Calculated properties

* WP4O13 in P-1: r2SCAN+rVV10 elastic constant C45 -2.6 GPa, elastic constant C46 0.7 GPa, elastic constant C56 -0.3 GPa
* Ca2La3Pt2 in C2/m: r2SCAN elastic constant C44 23.6 GPa, elastic constant C55 14.9 GPa, elastic constant C66 20.1 GPa, elastic constant C15 5.8 GPa, elastic constant C25 -0.5 GPa, elastic constant C35 5.3 GPa
* antiperovskite copper palladium nitride: r2SCAN elastic constant C11 302 GPa, elastic constant C12 121 GPa, elastic constant C44 53.2 GPa
* Au2PtBa4 in C2/m: r2SCAN elastic constant C44 12.7 GPa, elastic constant C55 11.7 GPa, elastic constant C66 6.7 GPa, elastic constant C15 -1.9 GPa, elastic constant C25 2.9 GPa, elastic constant C35 4.2 GPa
* ZnTiMg14 in P-6m2: r2SCAN elastic constant C11 73.7 GPa, elastic constant C12 36.6 GPa, elastic constant C13 18.2 GPa, elastic constant C33 98.5 GPa, elastic constant C44 23.4 GPa
* Ba3SeO6 in R-3: r2SCAN elastic constant C11 138 GPa, elastic constant C12 88.7 GPa, elastic constant C13 89.1 GPa, elastic constant C33 146 GPa, elastic constant C44 43.6 GPa, elastic constant C14 -21.9 GPa
* Ta5Si3B in P63/mcm: r2SCAN elastic constant C11 447 GPa, elastic constant C12 138 GPa, elastic constant C13 136 GPa, elastic constant C33 404 GPa, elastic constant C44 140 GPa
* SnGe3 in P-4m2: r2SCAN elastic constant C11 123 GPa, elastic constant C12 18.8 GPa, elastic constant C13 40.0 GPa, elastic constant C33 105 GPa, elastic constant C44 52.7 GPa, elastic constant C66 31.6 GPa